## monoclinic ZnGaInO4 (#10), F(i)-Si(Ga) pair, Ga and Zn ordered in rows, charge +1, spin 1/2, about C1 symmetry, nucleus: In with 6 O at 2.15 to 2.25 Å, 4.93 Å from the atom with the most spin
DD-PBE0 on HSE06 geometries results
remark: a lower, rearranged state exists; the isotropic part lacks core polarization
Fermi contact hyperfine parameter a of ¹¹⁵In: -9.91 MHz
anisotropic ¹¹⁵In hyperfine interaction constant b (A∥ = a + 2b): -0.21 MHz

## pristine (0001) facet of α-phase Al2O3, B atom (bonded to 3 Cl, and to O of the surface) of intact adsorbed BCl3, surface concentration Γ = 0.73 nm⁻²
HSE06 ΔSCF on r²SCAN+rVV10 geometries results
remark: not checked against measurements; at best metastable, as a reacted form is lower; a bond of the surface opens
XPS chemical shift of B 1s vs. B bonded to 3 Cl in BCl3(g): -0.81 eV

## Al-terminated L12 Al3Sc(110) with a flat, clean surface, primitive surface unit cell
PBEsol + Boltzmann transport results
remark: the same calculation in r2SCAN missed its lab check on pure metals
1 − p, with p the Fuchs specularity parameter (0 for specular reflection): 0.140
surface-scattering contribution to the resistivity–thickness product per surface, thick-film limit, averaged over current directions: 3.44 μΩ cm nm
Δρ·d per surface, thick-film limit, I ∥ [001]: 4.03 μΩ cm nm
Δρ·d per surface, thick-film limit, I ∥ [1-10]: 2.86 μΩ cm nm
1 - p, unrelaxed (0 for a specular surface): 0.166
fully diffuse value of one surface's contribution to (ρ − ρ_0)d in a thick film: 24.67 μΩ cm nm

## gas-phase electron-impact dissociative ionization Nb(NH2)2 + e⁻ → NH2⁺ + Nb(NH2) + 2e⁻
PBE0-D3(BJ)//ωB97X-D3(BJ) results
remark: not checked against measurements
thermodynamic threshold energy at 0 K: 14.96 eV

## aqueous cleavage of the Hf-O bond of Hf(OH)3-OAl(OH)2(H2O) (a cluster model of doped or mixed HfO2) by HCl, 3 additional explicit water molecules, 1 M preassociated etchant, incoming ligand binds to the metal first
ωB97M-V/SMD//B3LYP-D4 results
remark: this method missed its lab check; the change with temperature is unreliable; the metal has fewer neighbors than in many solids, so may react far more easily than its film; the metal may hold too few waters; ωB97M-V's barriers on metals are below measured ones; forms with a further bridge, which can be much lower, were left out
Gibbs free energy barrier at 80 °C (largest rise from the reactants or any preceding minimum): 58.7 kJ/mol
per-bond log10 TST rate (rate in s⁻¹) for 1 M preassociated etchant at T = 80 °C: 4.2

## In-Ga-Zn oxide (amorphous, 1:1:2 metal atomic ratio), Zn atom (neighbours O at 1.90, 1.94, 1.94 and 2.02 Å; nearest metal Zn at 3.07 Å; 2.49 Å from the defect) at interstitial H (charge +1; as a hydroxyl; nearest metals Zn at 2.5 Å, Zn at 2.6 Å, Zn at 2.6 Å, Zn at 2.9 Å and Zn at 3.0 Å)
r2SCAN meta-GGA results
remark: not checked against measurements; a learned potential made the glass; includes a lasting rearrangement of the glass; without the cell's charged background, about 0.2 eV higher per unit of positive charge; with the core hole its sign may differ
Zn 1s binding energy shift without final-state effects, relative to the Zn average in the defect-free film: 0.12 eV
initial-state chemical shift of the Zn 1s XPS binding energy from the same atom's defect-free value: 0.29 eV

## PFO(ads) → PF(ads) + O(ads) on the Rh(111) surface
r²SCAN+rVV10//rev-vdW-DF2 results
remark: not checked against measurements; the slab's lower magnetic state isn't used
ΔE_rxn (species adsorbed separately): 0.05 eV

## nitrogen substituting for oxygen in amorphous indium zinc oxide with In:Zn = 2:1, site: O, original bonds: O–In 2.05 Å, O–In 2.11 Å, O–In 2.13 Å
HSE06 (relaxed in HSE06) results
remark: a learned potential made the glass; not checked against measurements, and a related check on crystals missed; one site in one model
incorporation energy of ½N2 into the O vacancy (initial charge 0, final charge -1, Fermi energy at the CBM, negative if exothermic): 0.93 eV
incorporation energy of ½N2 into the O vacancy (initial charge +2, final charge -1, Fermi energy at the CBM, negative if exothermic): 1.15 eV

## bare W(110), reaction MoCp2H2 → MoH(C5H5)2* + H* (MoCp2H2 = bis(cyclopentadienyl)dihydridomolybdenum), 1.13 nm² cell
RPBE//r²SCAN+rVV10 results
remark: not checked against measurements
reaction energy to the adsorbed products, relative to the separated reactants: -2.85 eV

## surface reaction Al(CH3)2(ads) + TiCl4(ads) → Al(CH3)2Cl(ads) + TiCl3(ads) on Al-terminated Al3Ti(110)
harmonic transition-state theory on rev-vdW-DF2 results
remark: this method missed its lab check on barriers; an adsorbate has partly split; further bonds break past the saddle
log10 of the backward rate constant in site⁻¹ s⁻¹ at 300 °C and unit coverages: 11.3

## H2O on H-terminated Ge(111), all top-layer Ge dangling bonds capped by H, associative (non-dissociative) adsorption at 0.80 nm⁻²
rev-vdW-DF2//r²SCAN+rVV10 results
remark: not checked against measurements
energy of adsorption, negative when adsorption is favorable: -0.09 eV

## self-trapped holes (a peroxide at charge +2) in amorphous In-Ga-Zn oxide (In:Ga:Zn = 5:1:3), on atoms within a few Å of an O site at the top of the valence band, originally bonded to Zn at 1.89 Å, In at 2.07 Å, In at 2.24 Å, In at 2.24 Å
HSE06 hybrid DFT results
remark: a learned potential made the glass; not checked against measurements, and a related check on crystals missed; a single hole may be bound too weakly; one site in one model
E_CBM - E(2+/+): 1.03 eV
E_CBM - E(+/0): 1.51 eV
E(2+/+) - E_VBM: 0.89 eV
E(+/0) - E_VBM: 0.41 eV

## Li and P co-doped wurtzite AlN (8.33% and 8.33% of cation sites, respectively), fully relaxed, single Al40Li4P4N48 SQS
r²SCAN+rVV10 results
remark: not checked against measurements
lattice parameter a: 3.100 angstrom
lattice parameter c: 4.953 angstrom

## the reaction Ir(hfac)* + O* → Ir(CF3C(O)CC(CF3)O)* + OH* on Ir(111), hfac: hexafluoroacetylacetonate
optB88-vdW//rev-vdW-DF2 results
remark: this method puts whole depositions too far uphill
ΔE_rxn (species adsorbed separately): 0.38 eV

## the gas-phase oxidative addition Co(CH2CHCH2)(CO)2 + HCl → CoH(CH2CHCH2)Cl(CO)2
PBE0-D3(BJ)//ωB97X-D3(BJ) results
remark: the same calculation in ωB97M-V missed its lab check on transition metals' reaction enthalpies; a species has a lower, rearranged form; the path may end in a higher isomer of the product
Δ_rH(298 K): -30.2 kJ/mol

## H-passivated 4H-SiC(0001) with one H atom per top-layer Si, reaction Si-H* + Hf(NMe2)4 → Si-Hf(NMe2)3* + HNMe2 (Hf(NMe2)4 = tetrakis(dimethylamido)hafnium), A = 0.98 nm², P = 10 Pa
transition-state theory on rev-vdW-DF2//r²SCAN+rVV10 results
remark: this method missed its lab check on sticking probabilities; from a constrained structure, not a true saddle; on the hexagonally stacked one of this polytype's two terraces; with estimated vibrations
log10 of the net turnover frequency in s⁻¹ at 150 °C, neglecting competing reactions: -11.0
log10 of the net turnover frequency in s⁻¹ at 250 °C, neglecting competing reactions: -9.9
log10 of the net turnover frequency in s⁻¹ at 350 °C, neglecting competing reactions: -9.2
log10 of the net turnover frequency in s⁻¹ at 450 °C, neglecting competing reactions: -8.6

## vitreous MgSiO3, one H2 molecule, most stable site in a single supercell, center 2.45 Å from the nearest unperturbed host atom, shortest guest–host distance d(H–Mg) = 2.43 Å
r²SCAN+rVV10 results
remark: not checked against measurements; a learned potential made the glass
E_sol (vs. free gas, < 0 if bound): -0.14 eV
E_sol(with ZPE) − E_sol(without ZPE): 0.12 eV

## an isolated pair of neutral C and Rb atoms, lowest electronic state found, classical scattering by the repulsive part of the potential, C striking Rb at rest, by laboratory energy
scalar-relativistic r²SCAN results
remark: not checked against measurements
cross-section for nuclear stopping at an energy of 114 eV: 63.7 eV Å²
cross-section for nuclear stopping at an energy of 342 eV: 107 eV Å²
cross-section for nuclear stopping at an energy of 1141 eV: 159 eV Å²
cross-section for nuclear stopping at an energy of 3422 eV: 202 eV Å²

## aqueous conversion of [Ce(C2H3O2)(H2O)7]²⁺ (capped square antiprismatic, doublet, ligand bound by 2 carboxyl O) to [Ce(C2H3O2)(H2O)8]²⁺ (capped square antiprismatic, doublet, ligand bound by 1 carboxyl O), balanced by liquid water; ligand, in any protonation state: acetate
ωB97M-V/SMD//B3LYP-D4 with 12 explicit outer waters and a learned potential's vibrations results
remark: not checked against measurements; unsure by about 10 kJ/mol
standard Gibbs free energy change at 25 °C: 7.0 kJ/mol

## gaseous TeS, name: tellurium monosulfide
ωB97M-V//ωB97X-D3(BJ) results
remark: the singlet is spin-contaminated, so the true gap is probably about twice this
singlet energy relative to the triplet (without ZPE): 0.22 eV

## an isolated pair of neutral Ni and Se atoms, lowest electronic state found, relative to the separate atoms
scalar-relativistic Hartree-Fock results
remark: not checked against measurements
pair interaction energy at an interatomic distance of 0.6 Å: 841.6 eV
pair interaction energy at an interatomic distance of 0.7 Å: 486.9 eV
pair interaction energy at an interatomic distance of 0.8 Å: 289.2 eV
pair interaction energy at an interatomic distance of 0.9 Å: 170.2 eV
pair interaction energy at an interatomic distance of 1 Å: 101.8 eV
pair interaction energy at an interatomic distance of 1.1 Å: 63.30 eV

## O dangling bond (backed by one Si) with added H near the interface of SiO2 on Si(111), 4.2 Å into the a-SiO2 from interface 1
r2SCAN meta-GGA results
remark: one site in one model; the defect moves or rebonds away from this site; a lower structure may be missing; the same calculation in HSE06 missed its lab check
ΔE_pass (molecular H2 reference, E_F at Si midgap, negative if exothermic): -0.72 eV

## amorphous gallium zinc oxide with an atomic Ga:Zn ratio of 5:1, O atom (bonded to 3 Ga; 2.76 Å from the defect) at interstitial H (charge -1; as H on metal; nearest metals Ga at 1.6 Å, Ga at 2.5 Å, Ga at 2.8 Å, Ga at 3.0 Å and Ga at 3.3 Å)
HSE06 on r²SCAN geometries results
remark: such values missed their lab check; a learned potential made the glass; usually not the lowest form at this charge
¹⁷O quadrupolar coupling constant C_Q: 5.56 MHz

## ZnS (F-43m), slip by 1/2[1-10] on (111), in the shuffle set, with 10×10²⁰ free electrons per cm³
r2SCAN meta-GGA results
remark: not checked against measurements
γ_usf with in-plane atomic positions held fixed and relaxation along the plane normal: 820 mJ/m²
position of the unstable stacking fault as a fraction of the slip vector (normal relaxation only): 0.5
maximum restoring stress, relaxation along the plane normal only: 7.06 GPa

## In-Ga-Zn oxide (amorphous, 4:2:3 metal atomic ratio), hydroxyl's O at an O vacancy holding two H (charge +2)
r²SCAN ΔSCF results
remark: a learned potential made the glass; without the cell's charged background, about 0.2 eV higher per unit of positive charge
average O 1s binding energy shift of 6 sites with respect to the O average in the defect-free film: 1.64 eV
O 1s binding energy minus its mean over O atoms in the defect-free film, lowest of 6 sites: 1.21 eV
O 1s chemical shift with respect to the average O 1s binding energy in the defect-free film, highest of 6 sites: 2.10 eV

## the reaction CH3CH2CH3* → CH3CH2CH2* + H* on Mo(110)
harmonic transition-state theory on RPBE//rev-vdW-DF2 results
remark: the reactant is unbound in this method, so this means little
base-10 logarithm of the forward reaction rate constant in s⁻¹ at 200 °C: 2.3
base-10 logarithm of the forward reaction rate constant in s⁻¹ at 300 °C: 3.9
base-10 logarithm of the forward reaction rate constant in s⁻¹ at 400 °C: 5.1

## surface reaction NH(ads) → H(ads) + N(ads) on Al/Co-terminated CoAl(110)
rev-vdW-DF2 results
N-H bond length in the transition state (breaking bond): 1.56 angstrom
TS imaginary mode frequency with a frozen slab (absolute value): 1010 cm^-1
net adsorbate charge at the transition state from Bader analysis: -1.22 e
ΔE_ZPE‡ for the forward reaction: -0.17 eV

## unsupported 6-cation-layer ZrO2 (101) slab cleaved from the tetragonal P42/nmc phase, indexed using lattice constants 3.6 × 3.6 × 5.2 Å, uncoated, 1 V_O and 2 Zr-site Al per lateral cell of 45 Å², dopants confined to the outermost cation plane
PBEsol on r²SCAN+rVV10 geometries results
remark: the same calculation in r2SCAN+rVV10 missed its lab check; the doped film is only metastable with the dopants in the middle
energy of segregation from the centre of the film (negative if exothermic): -0.548 eV per Al

## 1H-NbS2 monolayer, free-standing, with one top-side S point vacancy and one Sc atom
RPBE on rev-vdW-DF2 geometries results
remark: the same calculation in r2SCAN+rVV10 missed its lab check; a site away from the opening is lower
E_b at the lowest-energy site, relative to the free atom (positive = bound): 5.55 eV
energy relative to an adatom on the pristine sheet at its deepest site: 0.60 eV

## sinoite (Si2ON2), point defect Na(i)
HSE06 hybrid DFT results
remark: this charge state isn't settled
nearest-neighbor Na-O distance (charge state -1): 2.13 angstrom
nearest-neighbor Na-O distance (charge state -2): 2.33 angstrom

## amorphous-phase Ga2O3, Ga atom (bonded to 4 O at 1.81 to 1.92 Å), defect-free, melt-quenched sample 3
r2SCAN meta-GGA results
remark: such values missed their lab check; a learned potential made the glass
⁷¹Ga quadrupole coupling C_Q (eQV_zz/h): -19.7 MHz
quadrupolar asymmetry: 0.82

## ferrite (Fe), point defect v(Fe)
RPBE results
ΔM_tot (defective minus pristine cell): 0.2 μ_B